Computed values

amorphous In-Ga-Zn-O (In:Ga:Zn = 5:1:3), O atom (bonded to 4 Zn; 2.81 Å from the defect) at an O vacancy holding one H (charge +1; as H on metal; the missing O was bonded to 2 In and 2 Zn; nearest metals Zn at 1.7 Å, In at 2.5 Å, In at 2.7 Å, Zn at 2.8 Å and Ga at 3.1 Å) by r2SCAN meta-GGA (remark: such values missed their lab check; a learned potential made the glass; includes a lasting rearrangement of the glass) => quadrupole coupling C_Q of ¹⁷O 2.37 MHz, field-gradient asymmetry η 0.21